Calculated properties

[r²SCAN] Ti4GaAlC2 [P-6m2]: DOS at EF = 0.31 per eV per atom
[r²SCAN] SrAu₃Zn₂ [Cmcm]: DOS at EF = 0.30 per eV per atom
[r²SCAN] Y₂RhPtIn₄ [Amm2]: DOS at EF = 0.52 per eV per atom
[r²SCAN] Ba₂PdAu₄Ge₃ [P4̄m2]: DOS at EF = 0.47 per eV per atom
[r²SCAN] Sc₂MgNi₂ [P4/mbm]: DOS at EF = 0.85 per eV per atom
[r²SCAN] Cr3NiPt12 [P4/mmm]: DOS at EF = 1.23 per eV per atom
[r²SCAN] La5Sn3Br [P63/mcm]: DOS at EF = 0.41 per eV per atom
[r²SCAN] Mn₃Pt₄Al [I4/mmm]: DOS at EF = 0.18 per eV per atom
[r²SCAN] MnNi2Rh [P4/mmm]: DOS at EF = 1.01 per eV per atom
[r²SCAN] Ag₂Au₃Zn₄ [C2/m]: DOS at EF = 0.25 per eV per atom
[r²SCAN] Hf₄ZrCu [P4/mmm]: DOS at EF = 0.95 per eV per atom
[r²SCAN] Sc₃Rh₂Si₃ [Cmcm]: DOS at EF = 0.45 per eV per atom
[r2SCAN+rVV10] Ba₈RhN₂ [C2/m]: DOS at EF = 0.46 per eV per atom
[r²SCAN] BaIrIn₆ [P4/mmm]: DOS at EF = 0.35 per eV per atom
[r²SCAN] BaSrZn₂In₂ [P3̄m1]: DOS at EF = 0.37 per eV per atom
[r²SCAN] Co₂S₃ [P3̄1c]: DOS at EF = 0.31 per eV per atom